DFT results

With r2SCAN+rVV10, we obtain for the ligand transfer Cl* + CH3COOH → CH3COO* + HCl, which hands CH3COO to a top Cu atom (originally bonded to 3 Cl) on CuCl (110) (surface area of 1.60 nm² per cell) (remark: the ligand ends on another atom; the product has a lower form; the whole slab distorted, so it may not be the real surface) an oxygen-copper distance in the product between the atoms that were meant to bond of 2.36 Å.